DFT results

According to r2SCAN+SOC, Sb substituting for Sn in Sc6AlSn (space group P4/mmm) (1 in 4) has a density of electronic states g(E) within roughly 0.4 eV on either side of the Fermi level of 1.448 states/eV per atom.
According to HISS, a neutral Rh-site vacancy (11-fold site) in ScRh6As4 (space group No. 187) (33-atom cell) has a density of electronic states g(E) within roughly 0.4 eV on either side of the Fermi level of 0.367 states/eV per atom.